Relaxed structures from a DFT study of interstitial Au at the perfect 60° dislocation in Si (Fd-3m)

They can include metastable forms and reference structures, such as a clean host or a free molecule. Learned potentials proposed many of the starting structures, and made any amorphous part.

The defect in the dipole's cell (AuSi576), relaxed in r2SCAN:
577
Lattice="18.2425 -18.9558 -1.0481 21.6862 18.9558 0.6063 0 0 15.3992" pbc="T T T"
Si 23.81 -0.408 -0.164
Si 25.964 0.419 -0.161
Si 17.594 -2.755 -0.065
Si 29.857 -1.332 -0.124
Si 19.851 -16.201 0.014
Si 22.129 -15.401 0.024
Si 20.025 -6.717 0.049
Si 22.229 -5.926 0.046
Si 15.448 -3.596 0.005
Si 22.034 -3.561 -0.037
Si 28.501 -3.274 0.013
Si 24.229 -2.756 -0.028
Si 15.582 -15.359 0.074
Si 15.684 -13.027 0.14
Si 22.282 -13.033 0.072
Si 24.551 -12.265 0.111
Si 17.88 -12.222 0.091
Si 17.896 -9.87 0.108
Si 24.579 -9.873 0.106
Si 20.1 -9.077 0.082
Si 13.484 -6.843 0.145
Si 26.792 -6.634 0.109
Si 15.623 -5.95 0.085
Si 11.29 -3.183 0.14
Si 13.531 -9.162 0.175
Si 26.827 -9.057 0.161
Si 29.017 -5.676 0.152
Si 11.331 -9.907 0.344
Si 10.891 -0.933 0.328
Si 31.978 -2.256 0.385
Si 9.122 -6.153 0.478
Si 38.842 -0.418 0.523
Si 6.911 -6.809 0.601
Si 9.138 -3.865 0.589
Si 32.587 -0.036 0.569
Si 34.785 0.573 0.569
Si 35.069 2.873 0.743
Si 5.001 -2.752 0.756
Si 30.825 3.775 0.896
Si 33.023 6.74 0.883
Si 5.452 -0.414 0.969
Si 7.72 0.317 1.036
Si 1.185 0.41 0.978
Si 30.807 6.067 1.007
Si 8.411 2.629 1.133
Si 28.602 9.838 1.132
Si 28.78 2.754 1.173
Si 10.844 3.311 1.341
Si 10.843 5.767 1.294
Si 26.491 6.701 1.28
Si 26.425 9.042 1.279
Si 13.08 9.099 1.312
Si 24.313 13.044 1.345
Si 17.673 5.928 1.433
Si 24.311 5.908 1.387
Si 13.091 6.667 1.358
Si 19.889 6.714 1.428
Si 19.837 9.079 1.4
Si 15.338 9.898 1.376
Si 22.054 9.87 1.373
Si 22.101 12.231 1.396
Si 15.385 12.298 1.38
Si 17.668 13.043 1.418
Si 24.474 15.401 1.421
Si 29.271 0.428 1.466
Si 15.614 2.741 1.494
Si 22.312 2.74 1.535
Si 17.824 3.56 1.513
Si 24.476 3.558 1.465
Si 17.857 15.412 1.473
Si 20.145 16.197 1.481
Si 13.959 -0.447 1.675
Si 20.501 -0.409 1.728
Si 16.095 0.401 1.663
Si 22.68 0.395 1.735
Si 18.711 -3.564 1.88
Si 14.355 -2.801 1.924
Si 20.888 -2.758 1.87
Si 27.123 -0.338 1.861
Si 16.57 -16.222 1.983
Si 18.797 -15.397 1.956
Si 18.947 -13.036 2.008
Si 21.178 -12.239 2.001
Si 21.209 -9.874 2.008
Si 16.794 -9.09 2.039
Si 23.439 -9.089 2.024
Si 16.72 -6.739 2.013
Si 23.377 -6.716 1.985
Si 18.901 -5.924 1.967
Si 25.599 -5.904 2.025
Si 12.35 -3.913 2.045
Si 25.366 -3.542 1.98
Si 14.599 -12.246 2.075
Si 14.613 -9.915 2.1
Si 27.968 -9.89 2.104
Si 30.2 -6.538 2.106
Si 12.423 -6.196 2.121
Si 27.54 -2.664 2.057
Si 32.504 -5.802 2.231
Si 10.231 -9.179 2.303
Si 32.703 -3.405 2.319
Si 10.22 -6.878 2.365
Si 35.05 -2.724 2.375
Si 5.866 -5.981 2.546
Si 8.121 -2.955 2.545
Si 35.618 -0.4 2.487
Si 37.864 0.39 2.489
Si 31.379 0.719 2.47
Si 5.941 -3.652 2.648
Si 34.011 3.645 2.696
Si 10.842 -0.899 2.772
Si 31.805 2.979 2.812
Si 34.08 5.965 2.79
Si 2.222 -0.405 2.905
Si 4.503 0.404 2.939
Si 8.568 -0.671 2.955
Si 4.974 2.745 2.998
Si 29.724 6.793 2.969
Si 29.695 9.098 3.031
Si 7.314 3.475 3.061
Si 7.428 5.869 3.093
Si 27.745 3.518 3.208
Si 27.601 5.886 3.174
Si 9.712 6.626 3.195
Si 25.332 9.876 3.196
Si 11.951 9.963 3.205
Si 25.357 12.214 3.247
Si 12.146 2.641 3.32
Si 14.281 5.902 3.302
Si 16.516 6.715 3.342
Si 23.203 6.712 3.307
Si 16.477 9.098 3.308
Si 23.144 9.066 3.287
Si 18.721 9.873 3.324
Si 18.775 12.242 3.339
Si 21.021 13.03 3.332
Si 25.578 2.776 3.409
Si 14.389 3.516 3.381
Si 21.176 3.558 3.437
Si 21.01 5.916 3.357
Si 21.211 15.391 3.396
Si 23.455 16.21 3.374
Si 12.673 0.319 3.501
Si 18.985 2.76 3.459
Si 17.195 -0.412 3.631
Si 19.358 0.41 3.624
Si 23.857 -0.403 3.698
Si 26.017 0.47 3.736
Si 22.021 -3.56 3.832
Si 11.209 -3 3.85
Si 17.602 -2.757 3.795
Si 19.86 -16.196 3.871
Si 15.509 -15.422 3.915
Si 22.132 -15.391 3.877
Si 22.286 -13.024 3.924
Si 17.855 -12.249 3.941
Si 20.092 -9.086 3.932
Si 20.023 -6.722 3.898
Si 15.625 -5.95 3.942
Si 22.23 -5.925 3.899
Si 15.459 -3.595 3.852
Si 24.214 -2.751 3.867
Si 15.648 -13.07 3.981
Si 24.554 -12.257 3.961
Si 17.884 -9.889 3.958
Si 24.589 -9.865 3.956
Si 26.842 -9.059 4.015
Si 26.817 -6.638 3.967
Si 29.071 -5.74 4.029
Si 29.037 -3.302 3.955
Si 13.541 -9.18 4.057
Si 13.501 -6.871 4.051
Si 11.336 -9.902 4.202
Si 31.519 -2.617 4.214
Si 9.13 -6.106 4.314
Si 32.226 -0.323 4.342
Si 6.919 -6.778 4.441
Si 9.129 -3.806 4.41
Si 38.875 -0.427 4.399
Si 34.526 0.418 4.386
Si 5.026 -2.755 4.621
Si 34.973 2.75 4.585
Si 33.024 6.748 4.746
Si 1.189 0.414 4.835
Si 30.816 3.796 4.794
Si 5.557 -0.428 4.86
Si 30.809 6.088 4.874
Si 7.895 0.294 4.974
Si 8.445 2.634 4.994
Si 28.602 9.868 4.975
Si 10.85 5.773 5.147
Si 26.465 6.762 5.067
Si 26.415 9.089 5.093
Si 10.861 3.319 5.199
Si 24.305 5.927 5.23
Si 13.095 6.673 5.204
Si 13.079 9.106 5.153
Si 19.837 9.08 5.249
Si 15.338 9.902 5.219
Si 22.055 9.871 5.219
Si 22.103 12.232 5.246
Si 15.379 12.302 5.216
Si 24.322 13.034 5.198
Si 15.6 2.744 5.338
Si 28.738 2.915 5.264
Si 24.461 3.579 5.316
Si 17.668 5.928 5.281
Si 19.887 6.714 5.277
Si 17.668 13.038 5.266
Si 17.877 15.403 5.335
Si 24.491 15.395 5.281
Si 20.158 16.192 5.34
Si 22.302 2.754 5.375
Si 17.816 3.559 5.36
Si 13.819 -0.49 5.494
Si 15.981 0.392 5.492
Si 20.508 -0.406 5.564
Si 22.673 0.409 5.56
Si 18.709 -3.568 5.739
Si 20.882 -2.756 5.73
Si 27.233 -0.321 5.695
Si 16.546 -16.228 5.825
Si 18.783 -15.401 5.803
Si 23.395 -6.7 5.835
Si 18.906 -5.926 5.819
Si 12.271 -3.739 5.806
Si 25.5 -3.504 5.788
Si 14.349 -2.8 5.758
Si 27.758 -2.637 5.849
Si 18.941 -13.04 5.858
Si 14.604 -12.273 5.928
Si 21.177 -12.237 5.851
Si 21.214 -9.869 5.858
Si 16.795 -9.094 5.889
Si 23.449 -9.079 5.873
Si 16.727 -6.739 5.863
Si 12.375 -6.063 5.937
Si 25.629 -5.883 5.873
Si 14.626 -9.948 5.958
Si 27.972 -9.897 5.959
Si 30.218 -6.588 5.984
Si 10.235 -9.147 6.147
Si 32.513 -5.853 6.102
Si 32.639 -3.468 6.149
Si 10.211 -6.845 6.206
Si 35.004 -2.745 6.205
Si 35.539 -0.418 6.303
Si 37.814 0.387 6.317
Si 31.415 0.653 6.287
Si 5.884 -5.973 6.402
Si 8.188 -2.953 6.418
Si 29.121 0.842 6.409
Si 5.99 -3.642 6.511
Si 34.022 3.63 6.544
Si 34.084 5.953 6.638
Si 2.215 -0.41 6.741
Si 31.835 2.941 6.652
Si 4.471 0.413 6.752
Si 4.978 2.748 6.841
Si 29.711 6.844 6.818
Si 8.776 -0.728 6.912
Si 7.316 3.488 6.902
Si 7.428 5.876 6.939
Si 29.698 9.141 6.877
Si 27.513 6.13 7.029
Si 9.713 6.625 7.046
Si 27.59 3.846 7.064
Si 23.146 9.075 7.137
Si 11.959 9.933 7.069
Si 25.345 9.861 7.057
Si 25.374 12.206 7.101
Si 12.15 2.611 7.18
Si 14.387 3.508 7.234
Si 14.278 5.898 7.154
Si 21.012 5.921 7.206
Si 16.513 6.714 7.193
Si 23.204 6.725 7.158
Si 16.473 9.098 7.157
Si 18.719 9.868 7.175
Si 18.769 12.237 7.19
Si 21.017 13.022 7.183
Si 23.447 16.205 7.221
Si 18.98 2.764 7.304
Si 25.558 2.786 7.25
Si 21.173 3.562 7.286
Si 21.208 15.381 7.252
Si 17.176 -0.407 7.439
Si 12.742 0.295 7.426
Si 19.345 0.413 7.445
Si 23.8 -0.397 7.515
Si 25.95 0.44 7.518
Si 17.571 -2.752 7.631
Si 19.855 -16.204 7.715
Si 22.133 -15.401 7.725
Si 20.029 -6.719 7.748
Si 22.237 -5.919 7.745
Si 15.432 -3.594 7.702
Si 22.067 -3.554 7.659
Si 24.279 -2.735 7.676
Si 15.509 -15.429 7.769
Si 15.649 -13.078 7.838
Si 22.287 -13.03 7.773
Si 24.556 -12.261 7.812
Si 17.853 -12.249 7.79
Si 17.887 -9.889 7.807
Si 24.592 -9.866 7.807
Si 20.095 -9.082 7.781
Si 13.484 -6.835 7.843
Si 26.828 -6.632 7.819
Si 15.62 -5.946 7.783
Si 29.072 -3.285 7.843
Si 11.289 -3.177 7.84
Si 13.534 -9.152 7.874
Si 26.845 -9.058 7.866
Si 29.082 -5.736 7.886
Si 11.336 -9.884 8.043
Si 10.892 -0.928 8.031
Si 31.536 -2.616 8.077
Si 9.121 -6.143 8.18
Si 38.851 -0.428 8.233
Si 32.254 -0.315 8.212
Si 34.538 0.403 8.246
Si 6.91 -6.794 8.303
Si 9.138 -3.857 8.289
Si 34.978 2.738 8.434
Si 5.009 -2.757 8.456
Si 30.81 3.837 8.598
Si 33.029 6.768 8.581
Si 5.461 -0.419 8.671
Si 7.727 0.314 8.737
Si 1.193 0.404 8.682
Si 30.815 6.121 8.702
Si 8.415 2.627 8.834
Si 28.596 9.858 8.837
Si 29.063 0.885 8.871
Si 28.65 3.137 8.977
Si 10.846 3.308 9.042
Si 10.845 5.763 8.995
Si 26.451 6.781 9.012
Si 13.083 9.087 9.016
Si 26.404 9.1 8.993
Si 24.319 13.03 9.044
Si 17.671 5.935 9.132
Si 24.293 5.931 9.085
Si 13.094 6.66 9.059
Si 19.891 6.716 9.128
Si 19.837 9.079 9.1
Si 15.341 9.886 9.081
Si 22.056 9.868 9.073
Si 22.103 12.227 9.096
Si 15.383 12.281 9.089
Si 17.666 13.032 9.122
Si 24.486 15.389 9.119
Si 15.613 2.747 9.193
Si 22.292 2.754 9.228
Si 17.823 3.567 9.212
Si 24.45 3.583 9.165
Si 17.838 15.4 9.182
Si 20.136 16.188 9.185
Si 13.958 -0.443 9.377
Si 20.477 -0.406 9.404
Si 16.093 0.406 9.363
Si 22.646 0.408 9.404
Si 20.864 -2.757 9.536
Si 27.161 -0.282 9.47
Si 18.786 -15.399 9.646
Si 18.694 -3.567 9.56
Si 25.499 -3.489 9.634
Si 14.35 -2.796 9.625
Si 16.554 -16.232 9.672
Si 18.944 -13.037 9.703
Si 21.178 -12.235 9.696
Si 21.216 -9.867 9.705
Si 16.788 -9.097 9.735
Si 23.45 -9.074 9.72
Si 16.715 -6.744 9.708
Si 23.398 -6.695 9.68
Si 18.894 -5.926 9.66
Si 25.63 -5.872 9.717
Si 12.347 -3.909 9.746
Si 27.749 -2.595 9.703
Si 14.585 -12.26 9.768
Si 14.607 -9.925 9.795
Si 27.97 -9.903 9.81
Si 30.213 -6.59 9.842
Si 12.425 -6.19 9.82
Si 10.232 -9.166 10.003
Si 32.506 -5.845 9.963
Si 32.617 -3.457 10.032
Si 31.186 0.712 10.03
Si 10.221 -6.867 10.066
Si 34.991 -2.742 10.067
Si 35.547 -0.418 10.16
Si 37.814 0.386 10.163
Si 5.866 -5.979 10.254
Si 8.125 -2.954 10.25
Si 5.944 -3.652 10.354
Si 33.984 3.618 10.368
Si 10.845 -0.898 10.477
Si 31.782 2.941 10.464
Si 34.067 5.945 10.475
Si 2.234 -0.412 10.603
Si 4.51 0.401 10.638
Si 8.571 -0.671 10.659
Si 4.978 2.742 10.696
Si 29.719 6.817 10.672
Si 29.695 9.117 10.733
Si 7.316 3.472 10.76
Si 7.429 5.865 10.793
Si 27.561 5.999 10.917
Si 9.713 6.617 10.896
Si 11.956 9.931 10.922
Si 25.327 9.886 10.928
Si 12.148 2.641 11.023
Si 27.681 3.673 11.018
Si 14.283 5.901 11.008
Si 16.518 6.715 11.049
Si 23.199 6.715 11.018
Si 16.477 9.098 11.019
Si 23.141 9.068 10.994
Si 18.723 9.869 11.028
Si 18.775 12.238 11.044
Si 25.355 12.22 10.963
Si 21.023 13.024 11.033
Si 25.554 2.799 11.098
Si 14.392 3.515 11.085
Si 21.172 3.559 11.143
Si 21.007 5.918 11.062
Si 21.22 15.384 11.089
Si 23.464 16.203 11.068
Si 12.677 0.319 11.206
Si 18.982 2.761 11.159
Si 17.2 -0.41 11.329
Si 23.818 -0.392 11.337
Si 19.364 0.412 11.322
Si 25.966 0.478 11.346
Si 15.46 -3.596 11.548
Si 21.997 -3.564 11.471
Si 17.603 -2.757 11.487
Si 24.178 -2.745 11.467
Si 19.855 -16.198 11.559
Si 15.501 -15.422 11.601
Si 22.129 -15.393 11.57
Si 22.284 -13.026 11.619
Si 17.852 -12.25 11.635
Si 20.089 -9.088 11.626
Si 20.018 -6.724 11.589
Si 15.624 -5.951 11.638
Si 22.222 -5.927 11.584
Si 11.211 -3 11.556
Si 15.646 -13.069 11.673
Si 24.552 -12.259 11.656
Si 17.882 -9.89 11.653
Si 24.585 -9.868 11.654
Si 26.838 -9.061 11.712
Si 13.5 -6.875 11.747
Si 26.81 -6.641 11.666
Si 29.057 -5.73 11.729
Si 28.999 -3.288 11.713
Si 13.538 -9.184 11.752
Si 11.333 -9.914 11.894
Si 31.48 -2.573 11.948
Si 9.131 -6.105 12.019
Si 32.117 -0.252 11.993
Si 34.457 0.428 12.045
Si 6.921 -6.78 12.148
Si 9.131 -3.805 12.116
Si 38.859 -0.423 12.069
Si 5.027 -2.755 12.324
Si 34.965 2.753 12.262
Si 33.019 6.735 12.433
Si 1.179 0.414 12.516
Si 30.8 3.761 12.451
Si 5.558 -0.428 12.562
Si 30.806 6.055 12.552
Si 7.895 0.294 12.676
Si 8.446 2.634 12.695
Si 28.604 9.865 12.685
Si 28.789 2.7 12.843
Si 26.465 6.772 12.838
Si 26.414 9.097 12.832
Si 10.861 3.318 12.901
Si 10.85 5.771 12.851
Si 24.306 5.921 12.939
Si 13.097 6.668 12.913
Si 13.082 9.099 12.872
Si 15.339 9.902 12.937
Si 22.055 9.869 12.927
Si 15.38 12.303 12.949
Si 24.32 13.038 12.91
Si 15.603 2.74 13.042
Si 24.46 3.569 13.028
Si 17.67 5.923 12.986
Si 19.888 6.71 12.984
Si 19.837 9.076 12.955
Si 22.104 12.23 12.95
Si 17.67 13.039 12.971
Si 17.88 15.405 13.01
Si 24.491 15.398 12.985
Si 20.159 16.193 13.019
Si 22.301 2.75 13.081
Si 17.82 3.554 13.065
Si 13.827 -0.494 13.197
Si 15.991 0.388 13.197
Si 20.527 -0.404 13.261
Si 27.039 -0.343 13.3
Si 22.697 0.407 13.257
Si 18.72 -3.563 13.426
Si 25.284 -3.577 13.403
Si 20.896 -2.755 13.406
Si 27.413 -2.672 13.407
Si 16.549 -16.218 13.513
Si 18.784 -15.402 13.493
Si 21.17 -12.248 13.547
Si 23.356 -6.736 13.527
Si 18.912 -5.92 13.514
Si 12.277 -3.747 13.508
Si 14.356 -2.806 13.461
Si 18.938 -13.042 13.552
Si 14.626 -12.246 13.623
Si 21.198 -9.884 13.554
Si 16.805 -9.081 13.586
Si 23.427 -9.104 13.569
Si 16.733 -6.73 13.56
Si 12.375 -6.073 13.637
Si 25.571 -5.927 13.555
Au 29.249 0.433 13.649
Si 14.638 -9.93 13.654
Si 27.97 -9.888 13.66
Si 30.207 -6.546 13.688
Si 10.233 -9.168 13.844
Si 32.508 -5.79 13.82
Si 32.711 -3.384 13.832
Si 10.211 -6.862 13.905
Si 35.053 -2.718 13.883
Si 35.541 -0.379 13.964
Si 37.817 0.397 13.988
Si 31.575 0.776 14.043
Si 5.884 -5.974 14.106
Si 8.185 -2.954 14.122
Si 5.987 -3.642 14.215
Si 34.076 3.682 14.228
Si 31.893 3.038 14.324
Si 34.11 5.99 14.328
Si 2.201 -0.402 14.432
Si 4.462 0.416 14.447
Si 4.972 2.75 14.537
Si 29.721 6.797 14.51
Si 8.773 -0.729 14.615
Si 7.313 3.49 14.6
Si 7.426 5.879 14.638
Si 29.699 9.103 14.575
Si 27.697 3.626 14.712
Si 27.568 5.959 14.721
Si 9.712 6.631 14.745
Si 23.148 9.068 14.844
Si 25.343 9.866 14.78
Si 11.955 9.959 14.774
Si 25.372 12.211 14.814
Si 12.15 2.608 14.881
Si 25.579 2.753 14.95
Si 14.387 3.504 14.937
Si 14.279 5.893 14.858
Si 21.016 5.913 14.912
Si 16.514 6.709 14.897
Si 23.208 6.714 14.867
Si 16.475 9.093 14.863
Si 18.718 9.869 14.877
Si 18.772 12.239 14.891
Si 21.016 13.026 14.882
Si 21.202 15.387 14.942
Si 23.44 16.214 14.916
Si 18.987 2.756 15.01
Si 21.18 3.552 14.996
Si 17.194 -0.41 15.144
Si 12.742 0.291 15.126
Si 19.369 0.406 15.153
